At the rev-vdW-DF2 level, splitting of Ru(CO)$_{4}$* into Ru(CO)$_{3}$* and CO* on the (0001) face of ruthenium with preadsorbed hydrogen at 9.8 × 10¹⁴ cm⁻² (1.02 nm² of surface per periodic cell) shows a stretched Ru-O bond length in the TS geometry (bond breaking) of 2.99 angstrom, an imaginary frequency of the transition state (magnitude, rigid slab) of 19 1/cm, a net atomic Bader charges summed over the adsorbate in the transition state of -0.53 e and a ZPVE correction to the forward barrier height of -0.02 eV.